According to HSE06+D3(BJ), ZrSn2S3Se3 in P3m1, trigonal has a lowest zone-center optical phonon frequency (negative if imaginary) of 24.66 cm⁻¹.
According to PBEsol, RbAuS in Cmcm, orthorhombic has a low-frequency dielectric constant of 9.3.
At the PBEsol level, ScGa2Al3 in P-4m2, tetragonal (remark: without LO-TO splitting) shows a highest phonon wavenumber at q = 0 (without LO–TO splitting) of 326 cm⁻¹.
At the TASK level, InAl3As4 in Amm2 (on the lattice of InAl3P4) shows a theoretical Eg of 1.95 eV.
According to HISS+SOC, TaGe2 in I4/mmm has a DOS within ~0.2 eV of EF of 0.200 states/eV per atom and a Fermi velocity averaged over the Fermi surface of 10.21 10⁵ m/s.
At the SevenNet-0 (machine-learned potential) level, CoPt8 in I4/mmm, tetragonal (-0.75% biaxial strain in the (001) plane) shows a lowest zone-center optical phonon frequency (negative if imaginary) of 47.40 cm⁻¹.
At the MACE-MPA-0 (machine-learned potential) level, VTa5Pt2 in P-4m2, tetragonal (remark: without LO-TO splitting) shows a highest phonon wavenumber at q = 0 (without LO–TO splitting) of 178 cm⁻¹.
Measurements on Fe (Im-3m) at ambient pressure find a longitudinal speed of sound of 5940 m/s, or 5.94 km/s (298 K), a transverse speed of sound of 3240 m/s, or 3.24 km/s (298 K, Armco iron) and a Debye temperature of 460 K (calorimetric, fit at T near theta/2). Measurements on Fe (bcc, Im-3m) at ambient pressure find a Poisson's ratio of 0.293. At the LDA level, Fe in Fm-3m (at 2.5 GPa) (remark: doubtful) shows an elastic constant C44 of 283.5 GPa, a Hill-averaged Poisson ratio of 0.260, a longitudinal wave velocity of the polycrystalline aggregate of 8.031 km/s, an isotropic aggregate VS of 4.572 km/s and a Debye temperature (elastic) of 713.0 K.